Computed values

Crystal, System, Method, Remark, Result
Si3Ge (space group P-4m2) in which Al replaces 1.04% of the Si atoms (3.8×10²⁰ cm⁻³), "ordered alloy, periodic array of neutral dopants, site beside 2 Si and 2 Ge, at the undoped r2SCAN lattice, site symmetry mm2, no spin-orbit coupling", LAK on r²SCAN geometries, "the same calculation in HSE06 missed its lab check; another form is close in energy, and other methods may prefer it", computed change in the band gap on doping (between the host-like band edges) -0.052 eV
A-type La2O3, "silicon atom occupying an oxygen lattice site (Si_O), occupying 2d with 4 La and 3 O neighbours at an average 2.60 Å", DFT-HSE06, -, highest stable charge 6 e; lowest stable charge -2 e
"C2H4(ads) on θ-CuAl2(001) (Al-term., 10.9 O/nm² preadsorbed)", in-plane cell area 1.46 nm², rev-vdW-DF2, "the surface itself rearranges; the layer rearranges into a higher form than its reference, and a lower one may exist; the layer has a lower arrangement that the search missed; may include a further rebuilding of the surface", shortest bond from adsorbate C to surface Al 1.98 Å; longest C-H bond length within the adsorbate 1.12 Å; C-C bond length within the adsorbate 1.53 Å
H2O adsorbed on the clean m-ZrO2(001) surface, "adsorbed as the whole molecule, 0.93 per square nanometre", ωB97M-V//r²SCAN+rVV10, "the surface is metastable, as it has a lower form; at best metastable, as a reacted form is lower in r2SCAN+rVV10", adsorption energy (negative if bound) -1.53 eV
"dried non-crystalline SiO2 with strained, surface-exposed Si and free OH at an areal density of 1.4 nm⁻²", "N atom (in C3H8N; bonded to 2 C, and to Si of the surface) of reacted Zr(NEtMe)4 (split into C9H24N3Zr (on O and Si) and C3H8N (on Si)), 0.69 nm⁻² coverage", r²SCAN on r²SCAN+rVV10 geometries, "one small patch, and a learned potential made the glass; the surface is metastable, as it has a lower form; other products may be lower", "Bader charge of N (ground state) -1.57 e; Bader charge of N (with the core hole, counting its charge) -1.33 e; adsorbate's gain of Bader electrons with the core hole (which overstates the charge transfer) 0.12"
low-k organosilicate glass (SiCOH) with a 1:3 CH3:Si ratio (Si30C10O55H30 supercell), "reaction Si-O + NH3 → Si-NH2 + H-O of one molecule with one Si-O bond, product state for one 1.62 Å Si–O bond chosen for a low-energy transition state, attacked Si bonded to 4 O, leaving O bonded to 2 Si with a bond angle of 122°", r²SCAN+rVV10, the glass is a bond-switching model, Bader charge of the attacked Si 3.22 e; Bader charge of the leaving O -1.52 e; Bader charge of the molecule's N -1.61 e; Bader charge of the transferred H 0.66 e
the aqueous cleavage of the Si-Ge bond of Si(SiH3)2(OH)-GeH3 (a cluster model of SiGe) by HF2⁻, "3 further explicit waters, etchant at 1 mol/L, associative path", B3LYP-D4/C-PCM, "this method missed its lab check; rough, as its top isn't a saddle; ωB97M-V's barriers for Ge and SiGe are far above those from measured etch rates", Gibbs energy rise at 25 °C (between the two points that set ωB97M-V's barrier) 78.6 kJ/mol
gas-phase dissociative electron attachment e⁻ + As(SiMe3)Cl2 → As(SiMe3)Cl⁻ + Cl, -, B2GP-PLYP-D3(BJ)//ωB97X-D3(BJ), not checked against measurements, thermochemical threshold energy at 0 K 1.49 eV